Computed values

formula  symmetry  case  observed  theory  remark  result
ZrO2  P42/nmc  Bi substituting for Zr, 1 in 8  -  rSCAN  -  net spin moment of the cell 1 μB; largest spin moment on one atom 0.131 μB
ZrMo2O8  P-3m1  -  ZrMo2O8 (monoclinic, C2/c): density = 4.771 g/cm³ (powder, X-ray density, X-ray diffraction)  PBE+D3(BJ)  -  lattice constant a 5.899 Å; lattice constant c 5.851 Å; density 3.872 g/cm³; mean distance to the nearest neighbour 1.783 Å; mean spacing of the layers 5.851 Å
Sn5C3  P-43m  Si substituting for C, 8.33% Si  -  PBEsol  -  mean distance from the doped site to its 4 nearest neighbours 2.660 Å; change in volume per atom 2.789 %
(100)-oriented TiW4 surface  C2/m  d_slab = 12.8 Å  -  PBE  doubtful: it includes the strain energy of another functional's geometry  surface energy 3.41 J/m2
(100)-oriented CoGa3 surface  P42/mnm  d_slab = 9.4 Å  -  MACE-MPA-0 (machine-learned potential)  -  surface energy 1.38 J/m2
fcc Ni  -  substitutional Pd (Pd(Ni)), on 1 of 27 sublattice sites  -  MACE-MPA-0 (machine-learned potential)  -  substitution energy 0.26 eV
rutile CrO2  P42/mnm  (100) surface, 4.4 Å film  -  PET-OMat-S (machine-learned potential)  -  surface energy 1.20 J/m2
TiVSi4  Amm2  (010) surface, 7.0 Å film  -  PBE  -  density of states within about 0.2 eV of the Fermi level 0.542 states/eV per atom
willemite-II Si3N4  -  C-on-N substitution (C(N)), 6.25% C doping  -  r2SCAN  -  net spin moment of the cell 1 μB; largest spin moment on one atom 0.386 μB
MgCdZnO3  P21/m  -  -  PBEsol  -  calculated band gap 0.97 eV
ordered Hf0.5Zr0.5S2  P2/m  2D slab, number of layers: 1  -  HSE06  -  calculated band gap 1.91 eV
(0001)-oriented 4H-Ge surface  P63/mmc  20.0 Å thick hydrogen-passivated film  -  RPBE  doubtful: it includes the strain energy of another functional's geometry  surface energy relative to the bulk and H2 molecules 0.232 J/m²